First-principles data

We ran RPBE ΔSCF on r2SCAN+rVV10 geometries on a surface Ti atom (bonded to H and 8 Si, and to Si of the adsorbate; 0.1 Å above the adsorbate-free surface's top heavy atom; one of 3 alike) beside intact adsorbed Si2H6 on clean C54-TiSi<sub>2</sub>(001) (coverage 0.64 per nm²) (remark: its lab check passed, but had no case like this; the thin slab distorts; the surface is metastable, as it has a lower form; partly dissociated, with a bond stretched by over 18%; at best metastable, as a reacted form is lower) and found that its Ti 2p3/2 BE shift from the substrate signal is 0.50 eV. When a surface Ti atom (bonded to H and 5 N; 0.1 Å above the adsorbate-free surface's top heavy atom) beside reacted tBuCOOH (split into C5H9O2 (on Ti) and H (on Ti)) on bare TiN(100) (coverage 0.86 per nm²) is calculated with PBEsol ΔSCF on r2SCAN+rVV10 geometries (remark: its lab check passed, but had no case like this; other products may be lower), the Ti 2p3/2 BE shift from the substrate signal is 0.14 eV.